First-principles data

Task: estimate the r²SCAN+rVV10 result for Cs2Li2TiS4 (#132).
Answer: me* (DOS) 1.8 m_0, Nc at 300 K 5.9e+19 cm^-3, energy offset of the second conduction band from the first 0.00 eV, effective mass of holes 1.5 m_0, density-of-states mass md* for holes 2.3 m_0 and valence band effective density of states Nv at 300 K 8.8e+19 cm^-3

Q: What does r²SCAN+rVV10 give for GdBiO2Br2 (#99)?
A: The occupation n_5d per Gd atom is 1.2, the centroid of the occupied Gd 5d PDOS (E_VBM = 0) is -2.79 eV, the occupation n_4f per Gd atom is 7.1, the centroid of the occupied Gd 4f PDOS (E_VBM = 0) is -3.22 eV, the occupation n_6s per Bi atom is 1.8 and the centroid of the occupied Bi 6s PDOS (E_VBM = 0) is -8.21 eV.

Task: estimate the r²SCAN+rVV10 result for ordered BaRhSn0.5Si0.5 (#99).
Answer: V/N 29 A^3/atom

Q: What does r²SCAN+U give for Ca2MnNb2O8 (#15)?
A: The modulus of the manganese nuclear quadrupole coupling e²Qq/h is 25.7 MHz, the highest pure quadrupole resonance frequency of manganese is 7.66 MHz, the electric field gradient Vzz at Nb is 2.85 ×10²¹ V/m², the electric field gradient asymmetry η at the niobium nucleus is 0.22, the modulus of the niobium nuclear quadrupole coupling e²Qq/h is 22.1 MHz and the highest pure quadrupole resonance frequency of niobium is 3.66 MHz.

Task: estimate the r²SCAN result for Pd4Ag3Bi (#139) (remark: elastically unstable).
Answer: density 11.7 g/cc

Q: What does r²SCAN give for UPuNiPt (F-43m)?
A: The average Bader volume per U atom is 18.1 Å³, the average Bader volume per Pu atom is 18.3 Å³, the average Bader volume per Ni atom is 13.7 Å³ and the average Bader volume per Pt atom is 20.7 Å³.

Task: estimate the r²SCAN+rVV10 result for ScInSnBr6 (#149).
Answer: splitting of the top two valence bands 0.96 eV

Q: What does r²SCAN give for AmAu4 (#139)?
A: The average Bader volume per Am atom is 20.4 Å³ and the average Bader volume per Au atom is 21.4 Å³.